r2SCAN+rVV10 run on methylated amorphous SiO₂ with 2.8 Si-CH₃/nm² and 1.4 OH/nm² (model of SiOCH), (diisopropylamino)silane adsorbed, 1.45 nm² cell (remark: not checked against measurements; one patch of a glass that a learned potential made; the slab may have a lower form) finished: molecular adsorption energy, E(surface + molecule) − E(surface) − E(molecule) = -0.77 eV